DFT results

- La4BrCl3 (space group I4/mmm): r2SCAN+rVV10 density 6.05 g/cm³, cohesive energy 4.55 eV/atom, states at Fermi level 0.657 per eV per atom
- ScSbS3 (space group Pnma): r2SCAN+rVV10 density 3.80 g/cm³, energy above competing phases 1 meV/atom, cohesive energy 4.51 eV/atom
- monoclinic calcium manganese zirconium oxide (Ca2MnZrO6) (space group P21/c): r2SCAN+U shear modulus 101 GPa, Young's modulus 256 GPa
- orthorhombic thulium indium telluride (Tm2InTe) (space group Cmcm): r2SCAN+rVV10 volume 26.9 Å³ per atom
- high-temperature La2WO6: evGW0 from r2SCAN least direct gap by evGW0 5.07 eV
- CsNd2CuSe4 (space group Cmcm), neutral Cu vacancy, Cu-rich: DFT (r2SCAN) defect formation energy 0.78 eV
- LaY11In12S36 (space group Pm): HSE06+D3 calculated band gap 3.05 eV
- trigonal BaRuTeO6 (space group P312): DFT (r2SCAN) shear modulus 39 GPa, Young's modulus 104 GPa
- hexagonal intermetallic UNiGa (space group P-62m): DFT (r2SCAN) largest atomic moment 1.95 μB, magnetisation 0.00 T, size of the spin polarisation at Fermi level 0.00 %, lead of parallel spins over the best other order -6 meV per magnetic atom [lab value: saturation moment per atom = 0.433 μB (single crystal, along c)]
- cubic thulium nickel antimonide (TmNiSb) (space group F-43m), (3 3 1) facet, no spin: DFT (r2SCAN) (remark: may be polar) surface energy 1.61 J/m²
- Ag2CdSiTe2Se2 (space group C2): r2SCAN+rVV10 shear modulus 14 GPa, Young's modulus 37 GPa
- tetragonal intermetallic Ta4NiAl(2 1 0) slab (space group P4/nbm), no spin: DFT (r2SCAN) surface energy 2.74 J/m²